| compound | case | theory | remark | initial-state oxygen 1s core-electron binding energy minus its mean value in the film without defects [eV] | change in the atom's initial-state O 1s binding energy on introducing the defect [eV] |
|---|---|---|---|---|---|
| amorphous InZnO_x (In/Zn = 1/3) | O atom (bonded to 4 Zn; 3.97 Å from the defect) at interstitial H (charge +1; as a hydroxyl; nearest metals Zn at 2.3 Å, Zn at 2.4 Å, Zn at 2.5 Å, Zn at 2.8 Å and In at 3.3 Å) | r²SCAN | not checked against measurements; a learned potential made the glass; includes a lasting rearrangement of the glass; without the cell's charged background, about 0.2 eV higher per unit of positive charge; with the core hole its sign may differ | -0.13 | 0.04 |